{"formula": "Cl substituting for Co at the coincidence interface of B20 CoSi(001) with bcc Ta(110)", "case": "one solute atom per 1.15 nm², matched at 6:15 surface cells, rotated by 1°, Ta strained by 2.7% and -3.2%", "xc": "DFT-PBEsol", "remark": "the same calculation in r2SCAN missed its lab check; an idealized interface, with no sites tried inside the Ta; the interface was relaxed in a higher electronic state; the conductor would break within itself first", "Rice-Wang change in cleavage work per impurity atom (negative when embrittling), impurity left on the Ta side of the cleaved interface [eV]": -4.46}
{"formula": "hydroxylated (0001) slab of wurtzite ZnO (bridging OH: 5.6 nm⁻²)", "case": "surface Zn atom (bonded to 3 O; 1.5 Å below the adsorbate-free surface's top heavy atom) beside intact adsorbed MoF6, surface coverage 0.92 nm⁻²", "xc": "HSE06 ΔSCF on r2SCAN+rVV10 geometries", "remark": "its lab check passed, but had no case like this; the slab has an unscreened polarization field; partly dissociated, with a bond stretched by over 18%; the slab's own field lowers the top's lines by roughly 0.2 eV against the substrate's; a bond of the surface opens", "Zn 2p3/2 core-level shift with respect to the substrate line [eV]": 1.18}
{"formula": "*SiH3N(CH3)2 decomposition to *N(CH3)2 + *SiH3 over the Si-terminated (10-12) facet of NbSi2 already covered by 16.9 Nb adatoms per nm²", "case": "simulation cell of 1.53 nm² in the surface plane", "xc": "harmonic transition-state theory on rev-vdW-DF2", "remark": "this method missed its lab check on clean surfaces' barriers; the surface itself rearranges; counts from the reactant's rearranged layer; the layer is metastable; only an estimate, as no saddle converged; may be too fast, as any rise to the separated fragments isn't counted", "log10 of the reaction probability per gas-surface collision at 300 °C": 0.0}
{"formula": "bare C54-TiSi2(001)", "case": "In atom (bonded to Si of the surface) of reacted InCl3 (split into In (on Si) and 3 × Cl (on Ti)), coverage 0.64 per nm²", "xc": "r2SCAN ΔSCF on r2SCAN+rVV10 geometries", "remark": "its lab check passed, but had no case like this; the thin slab distorts; the surface is metastable, as it has a lower form; its calibration, in a metal, may not carry over; other products may be lower", "In 3d5/2 core-level binding energy (CLBE, Fermi-level reference, aligned to one measured peak) [eV]": 444.53}
{"formula": "otherwise adsorbate-free Si0.5Ge0.5(001) 2×1 surface, epitaxially strained to Si (−2.0%)", "case": "reaction BCl* → B* + Cl* (decomposition of an adsorbed fragment; the group's Cl moves to a surface Si atom that is two bonds from its site) bridging the two atoms of one dimer (Si and Si), 2.36 nm² slab cell", "xc": "transition-state theory on RPBE//r2SCAN+rVV10", "remark": "r2SCAN+rVV10 missed its lab check on barriers; may be too high, as neighbouring dimers tilt alike at a saddle; one random arrangement of the alloy", "log10 of the rate constant in s⁻¹ at 400 °C": 4.4, "log10 of the rate constant in s⁻¹ at 600 °C": 6.2, "log10 of the rate constant in s⁻¹ at 800 °C": 7.4, "log10 of the rate constant in s⁻¹ at 1000 °C": 8.2}
{"formula": "gas-phase ligand exchange Pt(CH3)2(cod) + GeH4 → PtH(CH3)(cod) + GeH3CH3", "case": "cod: 1,5-cyclooctadiene", "xc": "r2SCAN-D4//ωB97X-D3(BJ)", "remark": "not checked against measurements", "enthalpy of reaction at 298 K [kJ/mol]": -20.9}
{"formula": "rock-salt ZrN", "case": "Ni dopant on a Zr site complexed with a vacant Zr site, lowest-energy structure on the migration pathway", "xc": "DFT-r2SCAN", "remark": "a rival form or path lies close; not checked against measurements", "Ω_rel [Å³]": -3.8}
{"formula": "a-ZnSnO3", "case": "reaction Zn-O + NH3 → Zn-NH2 + H-O of one molecule with one Zn-O bond, attack on Zn with 4 O ligands, at one bond of length 1.92 Å selected for a low TS, leaving O attached to 2 Zn and 1 Sn at 123° and 125° relative to the bond", "xc": "r2SCAN+rVV10", "remark": "a learned potential made the glass; other bonds change too", "zero-point contribution to the precursor-state energy (referenced to the gas-phase molecule and pristine glass) [eV]": 0.17}
{"formula": "reaction Co(acac)2(g) + 2 SiH3CH3(g) → CoSi2(s) + 8/5 CH2CCCCH2(g) + 4 CO(g) + 49/5 H2(g)", "case": "acac: acetylacetonate", "xc": "ωB97M(2) with measured sublimation enthalpies and rev-vdW-DF2's formation energy of the solid", "remark": "the same calculation in ωB97M-V missed its lab check", "reaction enthalpy at 298 K [eV]": 10.66}
{"formula": "ceria (CeO2)", "sg": "No. 225", "case": "Sc dopant on a Ce site, overall spin moment 3 μB when the defect charge is +2, 2 μB when it is +1", "xc": "DFT-HSE06", "remark": "the same atoms are lower as another defect", "mass-weighted displacement ΔQ between charge states +2 and +1 [amu^½ Å]": 3.10, "largest atom displacement on changing charge state, +2/+1 [Å]": 0.36}
{"formula": "the reactant complex of the gas-phase ligand exchange Ir(EtCp)(CO)2 + AlH3 → IrH(CO)2 + AlH2(EtCp)", "case": "singlet", "xc": "ωB97X-D3(BJ)", "Al–C distance (bond formed in the reaction) [Å]": 3.14, "Mayer bond order for the aluminum–carbon bond established in the course of the reaction": 0.07}
{"formula": "monoclinic HfO2(010) between W(110) electrodes", "case": "Hf atom (bonded to 5 O at 2.08 to 2.17 Å and 1 W at 3.18 Å; 4.3 Å from the defect's centre; 3.0 Å into the monoclinic HfO2(010) from the electrode's outer plane) at C on O's site (1.4 Å outside the electrode's outer plane) in a stack", "xc": "PBEsol ΔSCF on r2SCAN geometries", "remark": "atoms' shifts narrowly missed their lab check; one small model of the interface; atoms move off their sites; without the defect, a final state screened by an electron from the metal, up to 1 eV under the poorly screened one; a final state screened by an electron from the metal, up to 1 eV under the poorly screened one; the frozen core made Hf's shifts 21% too large in test molecules", "defect-induced shift in the Hf 4f binding energy of the same atom [eV]": 0.00, "Hf 4f initial-state shift referenced to the same atom without the defect [eV]": 0.37, "final-state (screening) contribution to the Hf 4f binding energy shift relative to the same atom in the defect-free structure [eV]": -0.37}
{"formula": "hydroxylated m-HfO2(-111) with 2.3 terminal OH, 2.3 bridging OH and 2.3 H2O per nm²", "case": "N atom (in C6H19HfN3; bonded to H, 2 C and Hf; donating an H bond to O) of reacted Hf(NMe2)4 (split into C6H19HfN3 (with H from the slab, on Hf and O) and C2H7N (with H from the slab, with no bond to the surface)), surface coverage 0.76 nm⁻²", "xc": "PBEsol ΔSCF on r2SCAN+rVV10 geometries", "remark": "not checked against measurements; other products may be lower", "shift of the nitrogen 1s binding energy from that of nitrogen bonded to 2 C and one Hf in tetrakis(dimethylamino)hafnium vapour [eV]": 1.78}
{"formula": "HfF4(100)", "case": "ligand transfer F* + HBr → Br* + HF, which hands Br to a top Hf atom (originally bonded to 6 F), 1.52 nm² cell", "xc": "r2SCAN+rVV10", "remark": "this method missed its lab check on barriers; a lower path may exist", "reaction barrier with respect to the adsorbed reactant [eV]": 0.60, "E_TS relative to the separated reactants [eV]": -0.10, "backward barrier from the adsorbed product state [eV]": 0.21}
{"formula": "hexagonal TaN", "sg": "No. 189", "case": "vacancy-mediated migration of Bi, Ta-site substitutional–vacancy pair, vacancy also on the Ta site", "xc": "RPBE on r2SCAN geometries", "remark": "not checked against measurements; activation energies built on it missed their lab check", "activation energy for migration in the [001] direction [eV]": 4.62, "E_m (3D), upper bound [eV]": 5.61, "peak energy of the highest impurity–vacancy exchange step, measured from the most strongly bound impurity–vacancy pair [eV]": 0.57}
{"formula": "an O vacancy with added Cl near the interface of amorphous ZrO2 on amorphous Al2O3", "case": "0.1 Å into the amorphous Al2O3 from interface 1", "xc": "HISS", "remark": "one site in one model; includes a wider rearrangement of the stack; a lower structure may be missing; not checked against measurements", "E_reaction (passivation, Cl2 reservoir) at E_F = E_midgap of amorphous ZrO2, negative for exothermic [eV]": -0.80, "DFT reaction energy of HCl passivation with 1/2 H2 by-product, E_F at mid-gap in amorphous ZrO2 (negative values exothermic) [eV]": 0.22}
{"formula": "wurtzite AlN", "sg": "P63mc", "case": "vanadium (V, which isn't a vacancy) on Al's site, net spin 2 μB at charge 0 and 3 μB at charge -1", "xc": "DFT-r2SCAN", "remark": "such values missed their lab check", "photoluminescence linewidth at 0 K for recombination of a valence-band hole with the defect in charge state -1 [eV]": 0.60}
{"formula": "amorphous In-Zn-O with In:Zn = 1:2", "case": "O atom (bonded to 1 In and 3 Zn; 3.50 Å from the defect) at an O vacancy (charge 0; the missing O was bonded to 4 Zn; nearest metals Zn at 1.6 Å, Zn at 1.7 Å, Zn at 1.8 Å, Zn at 2.4 Å and Zn at 3.4 Å)", "xc": "HSE06 on r2SCAN geometries", "remark": "such values missed their lab check; a learned potential made the glass", "¹⁷O quadrupole coupling constant (C_Q) [MHz]": 3.38}
{"formula": "Si(GeH3)3–GeH3 + H2O (aqueous Si–Ge cleavage assisted by NH3, SiGe cluster model)", "case": "microsolvated by 3 extra waters, 1 mol/L etchant, associative route", "xc": "PBE0-D3(BJ)/SMD//B3LYP-D4", "remark": "this method missed its lab check; the change with temperature is unreliable; ωB97M-V's barriers for Ge and SiGe are far above those from measured etch rates", "log₁₀(k_TST/s⁻¹) per bond (80 °C, [etchant] = 1 M)": -1.7}
{"formula": "single Cu adatom on C-covered Pt(111) (θ_C = 0.25 ML)", "xc": "r2SCAN+rVV10", "remark": "this method missed its lab check on metal adatoms; the program warned about an electronic state; the added element's arrangement is assumed", "atomic adsorption energy with respect to the isolated atom (negative means binding) [eV]": -3.548}
{"formula": "gaseous Nb(NtBu)Cl3", "case": "name: (tert-butylimido)trichloroniobium", "xc": "binary-encounter-Bethe (BEB) theory on G0W0 levels//ωB97X-D3(BJ)", "remark": "not checked against measurements", "peak value of the total electron ionisation cross-section Q_ion [Å²]": 28.0, "electron energy E_max at peak ionization cross section [eV]": 72}
{"formula": "C occupying one Si site near the interface between (1-100)-oriented 4H-SiC and its SiO2 overlayer", "case": "1.3 Å from interface 2 inside the 4H-SiC, coordinated by 3 C and 1 O", "xc": "TASK", "remark": "one site in one model; one charge is only metastable; the same calculation in HSE06 missed its lab check", "+1/0 CTL referenced to the 4H-SiC VBM [eV]": -0.50, "0/-1 CTL referenced to the 4H-SiC VBM [eV]": 3.66, "0/-2 CTL referenced to the 4H-SiC VBM [eV]": 3.24}
{"formula": "the aqueous cleavage of the Sn-N bond of SnF3-NHSn(OH)3 (a cluster model of the oxidised surface of a nitride of Sn) by acid hydrolysis with H3O⁺", "case": "3 further explicit waters, etchant at 1 mol/L, hydrolysis", "xc": "ωB97M-V/SMD//B3LYP-D4", "remark": "this method missed its lab check; the metal has fewer neighbors than in many solids, so may react far more easily than its film; the metal may hold too few waters; ωB97M-V's barriers on metals are below measured ones; forms with a further bridge, which can be much lower, were left out", "free energy of activation ΔG_act (25 °C, max. rise from reactants or any prior minimum) [kJ/mol]": 89.5, "log₁₀(k_TST/s⁻¹) per bond (25 °C, [etchant] = 1 M)": -2.9}
{"formula": "amorphous In-Ga-O with In:Ga = 1:1", "case": "O atom (neighbours Ga at 2.01 Å (which has 5 O), In at 2.16 Å (5 O), In at 2.24 Å (4 O), In at 2.34 Å (6 O); 2.62 Å from the defect) at an O vacancy (charge +2; the missing O was bonded to 2 In and 1 Ga; nearest metals In at 2.3 Å, In at 2.4 Å, Ga at 3.3 Å, In at 3.4 Å and In at 3.6 Å), spectral broadening 1 eV, measured ZnO peak used as the energy calibration standard", "xc": "r2SCAN with half a core hole", "remark": "not checked against measurements; a learned potential made the glass", "σ_peak (O K-edge absorption, 1st of 4 peaks) [Mb]": 1.26, "O K-edge XAS intensity at the top of peak 2 of 4 (as a cross section) [Mb]": 1.10, "σ_peak (O K-edge XAS, peak 3 of 4) [Mb]": 0.75, "O K-edge NEXAFS peak height (absolute cross section, 4th of 4 peaks) [Mb]": 0.42}
{"formula": "4H-SiC", "sg": "No. 186", "case": "P dopant on a C site complexed with a vacant C site, kk configuration on C sites, total magnetic moment 0 μ_B for q = +3 and 1 μ_B for q = +2", "xc": "DFT-HSE06", "remark": "the pair isn't bound at some charges; such values missed their lab check", "Franck–Condon relaxation energy in charge state +3 after a vertical transition from charge state +2 [eV]": 0.59, "Huang–Rhys factor S for relaxation in charge state +3 from the geometry of charge state +2": 14, "effective phonon energy at charge +3, +3/+2 configuration coordinate [meV]": 38, "Franck–Condon relaxation energy in charge state +2 after a vertical transition from charge state +3 [eV]": 0.56, "Huang–Rhys factor S for relaxation in charge state +2 from the geometry of charge state +3": 13, "effective phonon energy at charge +2, +3/+2 configuration coordinate [meV]": 39}
{"formula": "hydroxylated MgO(111), bridging OH density 13.1/nm²", "case": "band of the umbrella of CH3 bonded to N (6 modes per cell) at the reacting site after the step O-H* + Hf(NMe2)4 → O-Hf(NMe2)3* + HNMe2, lateral cell size 0.9 nm²", "xc": "r2SCAN+rVV10", "remark": "such values missed their lab check in r2SCAN+rVV10; the product may have lower forms", "harmonic wavenumber of the lowest mode in the band [cm-1]": 1408, "upper end of the band's harmonic frequency range [cm-1]": 1451}
{"formula": "a-SiO2 carrying 2.1 trimethylsilyloxy groups and 2.1 OH per square nanometre", "case": "Cl atom (bonded to Si of the surface) of reacted BCl3 (split into CH3BCl2 (with CH3 from the slab, with no bond to the surface) and Cl (on Si)), surface coverage 0.69 nm⁻²", "xc": "HSE06 ΔSCF on r2SCAN+rVV10 geometries", "remark": "its lab check passed, but had no case like this; one small patch, and a learned potential made the glass; the surface is metastable, as it has a lower form; other products may be lower", "Cl 2p3/2 BE (vs. E_vac of the adsorbate-free surface, one-point calibration to experiment) [eV]": 204.55}
{"formula": "gaseous La(CF3)2", "case": "name: bis(trifluoromethyl)lanthanum", "xc": "binary-encounter-Bethe (BEB) theory on G0W0 levels//ωB97X-D3(BJ)", "remark": "not checked against measurements", "σ_ion (total, electron impact, 8 eV) [Å²]": 0.673, "σ_ion (total, electron impact, 10 eV) [Å²]": 1.26, "σ_ion (total, electron impact, 12 eV) [Å²]": 1.91, "σ_ion (total, electron impact, 15 eV) [Å²]": 2.84, "σ_ion (total, electron impact, 20 eV) [Å²]": 5.15, "σ_ion (total, electron impact, 30 eV) [Å²]": 9.46}
{"formula": "OH⁻-induced splitting of In(OH)2(H2O)-PH2 (InP model cluster) at its In–P bond under aqueous conditions", "case": "4 additional explicit waters, 1 M etchant, alternative (not the lowest) path, hydrolysis", "xc": "ωB97M-V/SMD//B3LYP-D4", "remark": "this method missed its lab check; the metal has fewer neighbors than in many solids, so may react far more easily than its film; the metal may hold too few waters; ωB97M-V's barriers on metals are below measured ones", "free energy of activation ΔG_act (25 °C, max. rise from reactants or any prior minimum) [kJ/mol]": 113.2}
{"formula": "pristine Ru(0001) slab", "case": "band of the rock of CH3 bonded to N (the 2nd highest in wavenumber of 3 such; one mode per cell) at the reacting site before the step NMe2* → NMe* + CH3* (earlier: NMe2 is adsorbed alone), lateral cell size 1.0 nm²", "xc": "DFT-PBEsol", "remark": "such values missed their lab check in r2SCAN+rVV10", "harmonic normal-mode frequency [cm-1]": 1058}
{"formula": "layered hexagonal phase of Al0.75Sc0.25N with silicon on 6.25% of the cation sites and a compensating cation-vacancy concentration of 2.08% of those sites, constrained to stay flat", "case": "epitaxially strained to the (0001) plane of the wurtzite phase at +3% biaxial strain, single Al32Sc12Si3N48 SQS", "xc": "r2SCAN+rVV10", "average effective coordination number of Al": 4.1, "d_mean(Al), bond length [Å]": 1.920, "average effective coordination number of Sc": 4.7, "d_mean(Sc), bond length [Å]": 2.077, "average effective coordination number of Si": 3.5, "d_mean(Si), bond length [Å]": 1.760}
{"formula": "O vacancy in the vicinity of the a-SiO2/a-HfO2 interface (model no. 2)", "case": "1.2 Å into the amorphous SiO2 from interface 1, total charge 0, reaction: Si-Si + H2 → Si-H + H-Si", "xc": "r2SCAN+rVV10", "remark": "one path at one site in one model; an end point may not be fully relaxed; may include a change elsewhere in the stack; not checked against measurements", "forward reaction barrier [eV]": 2.42}